Computed values

amorphous InGaZnO4 of low density (5.24 g/cm³), In atom (bonded to 4 O; 3.73 Å from the defect) at an O vacancy holding one H (charge +1; as H on metal; the missing O was bonded to 1 In and 2 Zn; nearest metals In at 1.9 Å, Zn at 2.2 Å, Zn at 2.3 Å, Zn at 3.3 Å and In at 4.1 Å)
functional: LAK on r2SCAN geometries
remark: such values missed their lab check, which had only other elements; a learned potential made the glass; includes a lasting rearrangement of the glass
¹¹⁵In quadrupole coupling C_Q (eQV_zz/h): -204 MHz

gas-phase ion-pair formation e⁻ + SiH3(iPr-amd) → SiH3⁻ + iPr-amd⁺ (rearranged) + e⁻, iPr-amd: N,N'-diisopropylacetamidinato
functional: B2GP-PLYP-D3(BJ)//ωB97X-D3(BJ)
remark: not checked against measurements
thermodynamic threshold energy at 0 K: 8.11 eV

the gas-phase ligand exchange Ir(C2H4)2Cp + AlCl3 → Ir(C2H4)2Cl + AlCpCl2
functional: transition-state theory with Eckart tunneling on PBE0-D3(BJ)//ωB97X-D3(BJ)
remark: not checked against measurements; in ωB97M-V at 300 °C it's limited by the products' separation, so only an upper bound; a lower saddle may exist; the pair may be trapped as a complex
log10 k at 100 °C (high-pressure limit, k in cm³ molecule⁻¹ s⁻¹): -30.4
log10 k at 200 °C (high-pressure limit, k in cm³ molecule⁻¹ s⁻¹): -25.6
log10 k at 300 °C (high-pressure limit, k in cm³ molecule⁻¹ s⁻¹): -22.5
log10 k at 400 °C (high-pressure limit, k in cm³ molecule⁻¹ s⁻¹): -20.3

antipolar orthorhombic (Pbca) HfO2 with Sr on 3.12% of the cation sites and compensating vacancies on 1.56% of the O sites, clamped to the polar phase's (111) plane at -3% biaxial strain, in its own lowest orientation, one quasi-random Hf31SrO63 cell
functional: r2SCAN+rVV10
average Bader charge of Sr: 1.58 e
average Bader charge of Hf: 2.72 e
average Bader charge of O: -1.36 e

CHCCH_ads on rhodium (211)
functional: rev-vdW-DF2
sum of net atomic Bader charges over the adsorbate: -0.51 e
ΔΦ<sub>ads</sub> at an area of 1.07 nm² per adsorbate: -0.31 eV
largest harmonic frequency of the adsorbed species: 2995 cm⁻¹

amorphous In2O3, O atom (bonded to 4 In at 2.08 to 2.18 Å), defect-free, quenched sample 1
functional: HSE06 on r2SCAN geometries
remark: such values missed their lab check; a learned potential made the glass
¹⁷O quadrupolar coupling constant C_Q: -2.14 MHz

gaseous ScMe, name: methylscandium
functional: ωB97M-V//ωB97X-D3(BJ)
Sc 3d character of the excess-electron orbital in the relaxed anion: 69 %
Sc 4s character of the excess-electron orbital in the relaxed anion: 8 %
excess-electron MO fraction outside the free atoms' occupied AO shells (optimized anion): 23 %
RMS orbital radius of the additional electron in the relaxed negative ion: 1.5 angstrom

Si-I, substitutional chlorine atom
functional: HSE06
shortest Cl–Si bond length, q = 0: 2.33 angstrom
distance of the Cl atom from the lattice site, charge 0: 0.60 angstrom